DFT results

[rev-vdW-DF2] B2 ScAl (Pm-3m): K_0 = 77 GPa
[PET-OMat-S+D3(BJ) (machine-learned potential)] Sb2S3 (R-3m): K_0 = 38 GPa [measured: Sb2S3 (Pnma): bulk modulus 26.9 GPa]
[PET-MAD-S 1.6 (machine-learned potential)] Cs2AuPCl6 (P4/mmm): K_0 = 28 GPa
[PBEsol] hcp Pd (P63/mmc): K_0 = 202 GPa [measured: Pd (fcc, Fm-3m): bulk modulus 187 GPa]